Simulation summary

## Na$_3$GdP$_2$O$_8$ (No. 2)
r²SCAN results
minimum phosphorus–oxygen bond distance d$_{min}$: 1.52 Å
minimum sodium–oxygen bond distance d$_{min}$: 2.27 Å
minimum gadolinium–oxygen bond distance d$_{min}$: 2.31 Å

## C10H12N2O5S (P21)
r²SCAN+rVV10 results
c-axis electron effective mass: 2.1 m_e
conduction-band effective mass along b: 2.4 m_e
m$_e$* (⊥ bc): 30 m_e

## Mo$_6$V$_5$Ti (No. 71)
r²SCAN results
interband part of Im ε(ω) at a photon energy of 3 eV: 23
interband part of Im ε(ω) at a photon energy of 5 eV: 15

## C$_{15}$H$_{14}$F$_2$N$_2$Si (No. 2)
HSE results
calculated bandgap: 2.6 eV

## LaIn2Ga2 (I4/mmm)
r²SCAN results
ħω_p (intraband, unscreened): 5.30 eV
lowest unscreened intraband plasma energy over electric-field directions: 4.88 eV
position of the lowest plasmon resonance: 12.26 eV
localized surface plasmon resonance quality factor −ε$_1$/ε$_2$ at 633 nm: 0.09
total solar absorptance of an opaque surface: 33 %
light transmittance τ$_v$ of a 10 nm layer: 17 %

## Zn$_5$PdSr$_6$ (No. 65)
r²SCAN results
heat of formation: -0.2 eV/atom

## AgAuIn2S4 (I-42m)
r²SCAN + spin-orbit coupling results
r2SCAN E$_g$ w/ SOC: 0.09 eV

## Zn$_4$Cu$_5$Ta (No. 123)
r²SCAN results
ħω_p (intraband, unscreened): 7.10 eV
lowest unscreened intraband plasma energy over electric-field directions: 5.52 eV
position of the lowest plasmon resonance: 14.40 eV
localized surface plasmon resonance quality factor −ε$_1$/ε$_2$ at 633 nm: 2.0
total solar absorptance of an opaque surface: 25 %
light transmittance τ$_v$ of a 10 nm layer: 51 %